First-principles data

NiAl intermetallic [#221], Ag(Al) by PBEsol + defect scattering theory (remark: not checked against measurements) => residual resistivity per atomic percent in the dilute limit 2.29 μΩ cm per at.%
cobalt silicide CoSi2 [#225], Sb(Si) by RPBE + defect scattering theory (remark: not checked against measurements) => residual resistivity per atomic percent in the dilute limit 1.05 μΩ cm per at.%
Pt2Al3 intermetallic [#164], N(i) by PBEsol + defect scattering theory (remark: not checked against measurements) => orientationally averaged specific residual resistivity (dilute limit) 25.6 μΩ cm per at.%
hafnium silicide Hf2Si [#140], off-center substitutional N at the Si site by RPBE + defect scattering theory (remark: not checked against measurements) => orientationally averaged specific residual resistivity (dilute limit) 14.2 μΩ cm per at.%
Mo3Al [Pm-3n], interstitial Mo by PBEsol + defect scattering theory (remark: not checked against measurements) => residual resistivity per atomic percent in the dilute limit 74.8 μΩ cm per at.%
W5Si3 [I4/mcm], interstitial N by LAK + defect scattering theory (remark: not checked against measurements; spin-orbit coupling would change it) => orientationally averaged specific residual resistivity (dilute limit) 43.1 μΩ cm per at.%
nickel silicide Ni2Si [#62], Cl(Si) by LAK + defect scattering theory (remark: not checked against measurements) => orientationally averaged specific residual resistivity (dilute limit) 30.7 μΩ cm per at.%
CuAl intermetallic [#12], off-center substitutional Cl at the Cu site, Wyckoff position 2a of Cu, monoclinic cell with β = 125° by LAK + defect scattering theory (remark: not checked against measurements) => orientationally averaged specific residual resistivity (dilute limit) 18.4 μΩ cm per at.%
titanium silicide TiSi2 [#70], Sb(Si), cell axes in order of increasing length a, b, c by LAK + defect scattering theory (remark: not checked against measurements) => orientationally averaged specific residual resistivity (dilute limit) 1.29 μΩ cm per at.%
Al5W intermetallic [#182], W(Al), crystallographic position 2d, occupied by Al in the ideal crystal by LAK + defect scattering theory (remark: not checked against measurements; only the initial slope, as a whole at.% may add far less) => orientationally averaged specific residual resistivity (dilute limit) 65.5 μΩ cm per at.%
MoSi2 [I4/mmm], Rh on Mo's site by RPBE + defect scattering theory (remark: not checked against measurements; only the initial slope, as a whole at.% may add far less; may not be converged with the cell's size) => orientationally averaged specific residual resistivity (dilute limit) 113 μΩ cm per at.%
Al3Nb [I4/mmm], Si on Al's site, the 4d Al site, D022 structure by r2SCAN + defect scattering theory (remark: not checked against measurements; only the initial slope, as a whole at.% may add far less; may not be converged with the cell's size) => orientationally averaged specific residual resistivity (dilute limit) 13.5 μΩ cm per at.%, Δρ_0,a/c in the dilute limit 12.9 μΩ cm per at.%, out-of-plane (c-axis) residual resistivity per at.%, dilute limit 14.5 μΩ cm per at.%